Computed values

At the HSE06 (partly with r2SCAN force constants) + T-matrix and Boltzmann transport level, Zn on Si's site in 3C-SiC in F-43m (neutral, 2 unpaired electrons, 1e20 defects/cm³) (remark: the same calculation in r2SCAN missed its lab check; leaves out scattering by the defect's spin or reorientation; may not be converged in the phonon mesh; rough, as its spin state depends on the k-points) shows a phonon heat conductivity at a temperature of 200 K of 262 W/(m K), a phonon heat conductivity at a temperature of 400 K of 159 W/(m K) and a phonon heat conductivity at a temperature of 600 K of 117 W/(m K).
According to r²SCAN, a Zn atom (bonded to 4 O; 3.91 Å from the defect) at an O vacancy (charge 0; the missing O was bonded to 2 In, 1 Ga and 1 Zn; nearest metals Ga at 2.0 Å, Zn at 2.5 Å, In at 2.6 Å, In at 2.9 Å and Zn at 3.3 Å) in amorphous InGaZnO4 of low density (4.75 g/cm³) (remark: not checked against measurements; a learned potential made the glass; with the core hole its sign may differ) has a ΔE_B(Zn 1s, initial state) with respect to the pristine-film Zn average of -0.21 eV and a ΔE_B(Zn 1s, initial state) with respect to the same site in the defect-free cell of -0.01 eV.
At the rev-vdW-DF2 level, one rhenium atom on an unsupported 1H-TaS2 monolayer with a pair of sulfur vacancies stacked directly above one another in the two faces (remark: not checked against measurements) shows an energy barrier for passing through the monolayer from the landing site of 2.36 eV.
At the r²SCAN level, bound pair of Ru vacancies in ruthenium (Ru) in #194 (remark: not checked against measurements) shows a binding energy of the complex (> 0 is attractive) for 2 × Ru vacancy of 0.30 eV.